Compound  Space group  Case  Method  Calculated electronic band gap [eV]
Zn12Si5GeO24  P1, #1  -  DFT-r2SCAN  3.34
V5Mo7  C2/m, #12  (100) surface, 6.5 Å film  HSE12s  0.00